Within HSE06+D3(BJ), monoclinic ordered K₂Se₂.₅S₀.₅ (space group Cm, no. 8) (remark: doubtful: it includes the strain energy of another functional's geometry) is found to have an enthalpy of mixing ΔH_mix from the Cmc21 end members K₂S₃ and K₂Se₃ of 18.55 meV/atom.